Q: What does SevenNet-l3i5 (machine-learned potential) give for the orthorhombic Co2PtAl (110) surface (Pmmm) (6.4 Å film)?
A: The surface formation energy is 1.83 J/m².